With r2SCAN, we obtain for an O atom (bonded to 4 In; 2.91 Å from the defect) at interstitial H (charge +1; as a hydroxyl; nearest metals In at 2.4 Å, In at 2.4 Å, In at 2.8 Å, In at 2.9 Å and In at 2.9 Å) in amorphous In-Ga oxide (In:Ga = 3:1) (remark: such values missed their lab check; a learned potential made the glass) an electric quadrupole coupling constant C_Q of the O-17 nucleus of -2.45 MHz and an asymmetry parameter η of the electric field gradient tensor of 0.63.
Calculations on an O atom (bonded to 3 Ga; to 3 Ga and 1 Zn without the defect; 2.03 Å from the defect) at an O vacancy (charge 0; the missing O was bonded to 3 Ga; nearest metals Ga at 1.5 Å, Ga at 1.7 Å, Ga at 2.4 Å, Ga at 3.1 Å and Ga at 3.4 Å) in amorphous Ga-Zn-O with Ga:Zn = 5:1 with HSE06 on r2SCAN geometries (remark: such values missed their lab check; a learned potential made the glass) yield an electric quadrupole coupling constant C_Q of the O-17 nucleus of 5.56 MHz.
With HSE06 on r2SCAN geometries, we obtain for an O atom (bonded to 4 Zn; 2.61 Å from the defect) at an O vacancy holding one H (charge +1; as H on metal; the missing O was bonded to 4 Zn; nearest metals Zn at 1.9 Å, Zn at 2.0 Å, Zn at 2.2 Å, Zn at 2.3 Å and Zn at 2.7 Å) in amorphous In-Zn-O with In:Zn = 1:5 (remark: such values missed their lab check; a learned potential made the glass) an electric quadrupole coupling constant C_Q of the O-17 nucleus of -3.19 MHz.
Calculations on an O atom (bonded to 2 In and 2 Zn; 2.28 Å from the defect) at an O vacancy holding two H (charge 0; as two H on metals; the missing O was bonded to 1 In, 1 Ga and 2 Zn; nearest metals Ga at 1.8 Å, Zn at 2.1 Å, In at 2.4 Å, Zn at 2.6 Å and Ga at 3.3 Å) in amorphous In-Ga-Zn oxide (In:Ga:Zn = 1:1:4) with HSE06 on r2SCAN geometries (remark: such values missed their lab check; a learned potential made the glass) yield an electric quadrupole coupling constant C_Q of the O-17 nucleus of 2.42 MHz.
Calculations on an O atom (bonded to 3 Ga; 2.90 Å from the defect) at interstitial H (charge -1; as a hydroxyl; nearest metals Ga at 2.5 Å, Zn at 2.5 Å, Ga at 2.5 Å, Ga at 2.5 Å and Ga at 2.7 Å) in amorphous In-Ga-Zn oxide (In:Ga:Zn = 1:4:1) with HSE06 on r2SCAN geometries (remark: such values missed their lab check; a learned potential made the glass; metals trap two of the electrons, and in HSE06 such forms are almost never as stable as charge +1; includes a lasting rearrangement of the glass) yield an electric quadrupole coupling constant C_Q of the O-17 nucleus of -3.88 MHz.
Calculations on an O atom (of a hydroxyl; neighbours Zn at 1.95 Å (which has 4 O), Zn at 1.97 Å (4 O), Zn at 2.03 Å (4 O); H at 1.028 Å; 1.03 Å from the defect) at interstitial H (charge +1; as a hydroxyl; nearest metals Zn at 2.3 Å, Zn at 2.4 Å, Zn at 2.6 Å, Zn at 2.6 Å and Zn at 2.6 Å) in amorphous In-Zn-O with In:Zn = 1:2 with r2SCAN (remark: such values missed their lab check; a learned potential made the glass) yield an electric quadrupole coupling constant C_Q of the O-17 nucleus of -3.35 MHz and an asymmetry parameter η of the electric field gradient tensor of 0.79.
With r2SCAN, we obtain for an O atom (bonded to 1 In, 1 Ga and 1 Zn; 3.90 Å from the defect) at interstitial H (charge -1; as a hydroxyl; nearest metals Zn at 2.5 Å, Ga at 2.7 Å, In at 2.7 Å, Zn at 2.7 Å and In at 2.9 Å) in amorphous 3:1:1 indium-gallium-zinc oxide (remark: such values missed their lab check; a learned potential made the glass; it may ionize in a larger cell; metals trap two of the electrons, and in HSE06 such forms are almost never as stable as charge +1) an electric quadrupole coupling constant C_Q of the O-17 nucleus of 4.61 MHz and an asymmetry parameter η of the electric field gradient tensor of 0.82.
With HSE06 on r2SCAN geometries, we obtain for an O atom (neighbours Ga at 1.88 Å (which has 4 O), Ga at 1.88 Å (5 O), In at 2.20 Å (5 O); 2.26 Å from the defect) at an O vacancy (charge +2; the missing O was bonded to 2 In and 2 Ga; nearest metals In at 2.0 Å, Ga at 2.3 Å, Ga at 2.4 Å, In at 2.5 Å and In at 3.5 Å) in amorphous In-Ga-O with In:Ga = 1:2 (remark: such values missed their lab check; a learned potential made the glass) an electric quadrupole coupling constant C_Q of the O-17 nucleus of 3.13 MHz and an asymmetry parameter η of the electric field gradient tensor of 0.57.
Calculations on an O atom (bonded to 1 Ga and 2 Zn; 2.85 Å from the defect) at an O vacancy (charge +2; the missing O was bonded to 4 Zn; nearest metals Zn at 2.1 Å, Zn at 2.4 Å, Zn at 2.6 Å, Zn at 3.0 Å and Ga at 3.2 Å) in amorphous Ga-Zn oxide (Ga:Zn = 1:5) with r2SCAN (remark: such values missed their lab check; a learned potential made the glass; includes a lasting rearrangement of the glass) yield an electric quadrupole coupling constant C_Q of the O-17 nucleus of 5.51 MHz and an asymmetry parameter η of the electric field gradient tensor of 0.23.
With HSE06 on r2SCAN geometries, we obtain for an O atom (bonded to 2 In and 2 Zn; 2.86 Å from the defect) at an O vacancy holding two H (charge 0; as two H on metals; the missing O was bonded to 1 In and 3 Zn; nearest metals Zn at 1.8 Å, In at 1.9 Å, Zn at 2.0 Å, Zn at 3.2 Å and Zn at 3.2 Å) in amorphous InGaZnO4 of low density (4.75 g/cm³) (remark: such values missed their lab check; a learned potential made the glass; includes a lasting rearrangement of the glass) an electric quadrupole coupling constant C_Q of the O-17 nucleus of 2.16 MHz.
Calculations on an O atom (bonded to 4 In; 3.06 Å from the defect) at an O vacancy (charge +2; the missing O was bonded to 3 In; nearest metals In at 2.3 Å, In at 2.5 Å, In at 2.8 Å, In at 3.2 Å and In at 3.2 Å) in amorphous In-Zn-O with In:Zn = 5:1 with HSE06 on r2SCAN geometries (remark: such values missed their lab check; a learned potential made the glass; the sign means little, as η is near 1) yield an electric quadrupole coupling constant C_Q of the O-17 nucleus of 2.39 MHz.
With HSE06 on r2SCAN geometries, we obtain for an O atom (bonded to 3 In and 1 Zn at 1.99 to 2.33 Å) in amorphous In-Zn-O with In:Zn = 2:1 (quenched, defect-free, sample ID 7) (remark: such values missed their lab check; a learned potential made the glass) an electric quadrupole coupling constant C_Q of the O-17 nucleus of -3.13 MHz.
With HSE06 on r2SCAN geometries, we obtain for an O atom (bonded to 1 Ga and 2 Zn; 3.13 Å from the defect) at interstitial H (charge -1; as H on metal; nearest metals Ga at 1.6 Å, Zn at 2.2 Å, Ga at 2.5 Å, Zn at 2.9 Å and Zn at 3.0 Å) in amorphous Ga-Zn-O with Ga:Zn = 1:1 (remark: such values missed their lab check; a learned potential made the glass; usually not the lowest form at this charge) an electric quadrupole coupling constant C_Q of the O-17 nucleus of 4.89 MHz.
Calculations on an O atom (bonded to 2 Ga and 1 Zn; 3.79 Å from the defect) at an O vacancy (charge 0; the missing O was bonded to 2 Ga and 1 Zn; nearest metals Ga at 1.4 Å, Zn at 1.7 Å, Ga at 1.8 Å, Zn at 3.3 Å and Ga at 3.5 Å) in amorphous Ga-Zn-O with Ga:Zn = 2:1 with r2SCAN (remark: such values missed their lab check; a learned potential made the glass) yield an electric quadrupole coupling constant C_Q of the O-17 nucleus of 5.33 MHz and an asymmetry parameter η of the electric field gradient tensor of 0.74.
With HSE06 on r2SCAN geometries, we obtain for an O atom (bonded to 1 In and 2 Zn at 1.87 to 2.09 Å) in amorphous 1:1:2 indium-gallium-zinc oxide (quenched, defect-free, sample ID 8) (remark: such values missed their lab check; a learned potential made the glass) an electric quadrupole coupling constant C_Q of the O-17 nucleus of 5.19 MHz.
Calculations on an O atom (bonded to 1 In and 3 Ga at 1.86 to 2.60 Å) in amorphous In-Ga oxide (In:Ga = 1:5) (defect-free, quenched sample 3) with HSE06 on r2SCAN geometries (remark: such values missed their lab check; a learned potential made the glass; the sign means little, as η is near 1) yield an electric quadrupole coupling constant C_Q of the O-17 nucleus of 3.56 MHz.
With r2SCAN, we obtain for an O atom (neighbours In at 2.11 Å (which has 5 O), In at 2.12 Å (6 O), In at 2.29 Å (5 O), In at 2.57 Å (6 O); 2.57 Å from the defect) at an O vacancy (charge 0; the missing O was bonded to 3 In; nearest metals In at 1.6 Å, In at 1.9 Å, In at 2.3 Å, In at 3.3 Å and In at 3.5 Å) in amorphous In-Ga oxide (In:Ga = 2:1) (remark: such values missed their lab check; a learned potential made the glass) an electric quadrupole coupling constant C_Q of the O-17 nucleus of -3.40 MHz and an asymmetry parameter η of the electric field gradient tensor of 0.51.
Calculations on an O atom (bonded to 3 In and 2 Zn; to 3 In and 1 Zn without the defect; 3.96 Å from the defect) at an O vacancy holding one H (charge -1; as H on metal; the missing O was bonded to 1 In, 2 Ga and 1 Zn; nearest metals Ga at 1.8 Å, In at 1.9 Å, Ga at 2.3 Å, Zn at 2.3 Å and Ga at 3.5 Å) in amorphous 3:2:1 indium-gallium-zinc oxide with HSE06 on r2SCAN geometries (remark: such values missed their lab check; a learned potential made the glass; metals trap two of the electrons, and in HSE06 such forms are almost never as stable as charge +1) yield an electric quadrupole coupling constant C_Q of the O-17 nucleus of 1.73 MHz.
Calculations on an O atom (bonded to 2 In and 2 Zn at 1.96 to 2.30 Å) in amorphous In-Ga-Zn oxide (In:Ga:Zn = 5:1:6) (defect-free, quenched sample 6) with HSE06 on r2SCAN geometries (remark: such values missed their lab check; a learned potential made the glass) yield an electric quadrupole coupling constant C_Q of the O-17 nucleus of -3.61 MHz.
With LAK on r2SCAN geometries, we obtain for an O atom (bonded to 1 Ga and 3 Zn; to 1 Ga and 2 Zn without the defect; 2.59 Å from the defect) at an O vacancy (charge 0; the missing O was bonded to 1 Ga and 3 Zn; nearest metals Ga at 1.4 Å, Zn at 1.7 Å, Zn at 1.8 Å, Zn at 2.5 Å and Zn at 3.5 Å) in amorphous 1:3:6 indium-gallium-zinc oxide (remark: such values missed their lab check; a learned potential made the glass) an electric quadrupole coupling constant C_Q of the O-17 nucleus of 4.29 MHz.
Calculations on an O atom (bonded to 2 In and 1 Zn; to 2 In and 2 Zn without the defect; 3.75 Å from the defect) at interstitial H (charge -1; as a hydroxyl; nearest metals Zn at 2.1 Å, Zn at 2.3 Å, Zn at 2.4 Å, In at 2.5 Å and In at 2.7 Å) in amorphous 2:1:3 indium-gallium-zinc oxide with HSE06 on r2SCAN geometries (remark: such values missed their lab check; a learned potential made the glass; the structure isn't a minimum in HSE06; metals trap two of the electrons, and in HSE06 such forms are almost never as stable as charge +1; includes a lasting rearrangement of the glass) yield an electric quadrupole coupling constant C_Q of the O-17 nucleus of 4.96 MHz.
Calculations on an O atom (bonded to 2 In and 2 Zn; 2.82 Å from the defect) at an O vacancy (charge 0; the missing O was bonded to 2 Ga and 1 Zn; nearest metals Ga at 1.5 Å, Zn at 1.8 Å, In at 2.5 Å, Ga at 3.0 Å and Zn at 3.2 Å) in amorphous 2:3:1 indium-gallium-zinc oxide with LAK on r2SCAN geometries (remark: such values missed their lab check; a learned potential made the glass) yield an electric quadrupole coupling constant C_Q of the O-17 nucleus of 4.38 MHz.
With r2SCAN, we obtain for an O atom (bonded to 1 In and 2 Zn; 2.68 Å from the defect) at an O vacancy (charge +2; the missing O was bonded to 4 In; nearest metals In at 1.7 Å, In at 2.5 Å, In at 2.7 Å, In at 2.7 Å and Zn at 3.5 Å) in amorphous In-Zn-O with In:Zn = 1:1 (remark: such values missed their lab check; a learned potential made the glass; the structure isn't a minimum in HSE06) an electric quadrupole coupling constant C_Q of the O-17 nucleus of 1.83 MHz and an asymmetry parameter η of the electric field gradient tensor of 0.34.
Calculations on an O atom (bonded to 3 Zn at 1.83 to 1.97 Å) in amorphous Ga-Zn-O with Ga:Zn = 1:2 (quenched, defect-free, sample ID 4) with HSE06 on r2SCAN geometries (remark: such values missed their lab check; a learned potential made the glass) yield an electric quadrupole coupling constant C_Q of the O-17 nucleus of 5.35 MHz.
Calculations on an O atom (bonded to 3 In and 1 Ga at 2.04 to 2.29 Å) in amorphous 2:1:2 indium-gallium-zinc oxide (quenched, defect-free, sample ID 7) with HSE06 on r2SCAN geometries (remark: such values missed their lab check; a learned potential made the glass) yield an electric quadrupole coupling constant C_Q of the O-17 nucleus of -2.99 MHz.